DFT results

C2H10Cl4N2Zn in P2_12_12_1, no. 19
functional: r2SCAN+rVV10
calculated band-gap energy: 5.61 eV

Ba4OPSb in I4mm, no. 107
functional: GW (G0W0@r2SCAN)
calculated band-gap energy: 1.53 eV

C6H8CdCl2N2 in P2_1/m, no. 11
functional: hybrid DFT (HSE06)
calculated band-gap energy: 4.21 eV

AgBr4NaPb in Imma, no. 74
functional: hybrid DFT (HSE06)
calculated band-gap energy: 3.67 eV